NiPt5 (I4/mmm, no. 139) | r2SCAN | energy of formation -0.04 eV/atom
BaBeO2 (I-42d, no. 122) | HSE06 | computed least direct gap 5.47 eV | computed band gap with spin-orbit coupling 5.03 eV
CuHg3Br7 (R-3, no. 148) | HSE06 | computed least direct gap 1.93 eV | computed band gap with spin-orbit coupling 1.77 eV
Ni2SiP5 (C2/m, no. 12) | r2SCAN | shear modulus 86 GPa | Young's modulus 212 GPa
Sr12Ga14O33 (I-4, no. 82) | HSE06 | volume 17.0 Å³/atom
Na6Ca4(O2)(SO4)6 (P1, no. 1) | HSE06 | computed least direct gap 5.16 eV
Cs4MgCd5Te2S6 (001) surface (P2_1, no. 4) | r2SCAN+rVV10 | ionization energy 3.11 eV
CsNbO3 (cesium niobate) (P4mm, no. 99) | HSE06 | computed band gap 3.05 eV
AlWO3(OH)3 (P6_3, no. 173) | r2SCAN+rVV10 | volume 10.1 Å³/atom
Li5TlO4 (P42/nmc) | r2SCAN | density 4.91 g/cm³ | energy above competing phases -24 meV/atom | cohesive energy 3.85 eV/atom
Bi2AsS2 (C2/m) | rev-vdW-DF2 | volume 25.8 Å³/atom
VSiAs (P4/nmm) | r2SCAN | volume 14.2 Å³/atom
Li6Nb2O7 (P-1, no. 2) | r2SCAN | volume 9.8 Å³/atom
CsHfReN4 (Pna2_1, no. 33) | r2SCAN+rVV10 | shear modulus 19 GPa | Young's modulus 45 GPa
CrTiTaO6 (Pc) | r2SCAN+U | bulk modulus 217 GPa
LaZn2Ga4 (111) surface (P-4m2, no. 115) | PBEsol | surface energy 0.82 J/m2